First-principles data

At the WC level, the (10-10) face of 1T-platinum ditelluride (3.5 Å film) (remark: doubtful: it includes the strain energy of another functional's geometry) shows a surface energy per unit area of 0.42 J/m^2. At the PET-OMat-S (machine-learned potential) level, the (11-20) face of ordered InP0.2As0.8 (space group R3m, rhombohedral) (8.6 Å film) shows a surface energy per unit area of 0.46 J/m^2. At the PW91 level, the (110) face of Co-Ag-Cu compound CoAgCu (space group I4mm, tetragonal) (9.2 Å film) (remark: doubtful: it includes the strain energy of another functional's geometry) shows a surface energy per unit area of 1.38 J/m^2. Experiment gives TiO2 (rutile, P42/mnm) a mean surface energy of 2.2 J/m² (surface enthalpy). At the r²SCAN level, the (100) face of titanium(IV) oxide(B) (11.5 Å film) shows a surface energy per unit area of 0.88 J/m^2.